According to r2SCAN meta-GGA, K₄LiCuAsSb (Cm) has a G_VRH of 9.50 GPa, a polycrystalline Young's modulus (Hill) of 24.52 GPa, a maximum phonon frequency at Γ (simulation cell) of 463.0 1/cm, a νH of 0.290, a polycrystalline longitudinal sound velocity of 3.379 km s⁻¹ and a transverse elastic wave velocity in the polycrystal of 1.839 km s⁻¹.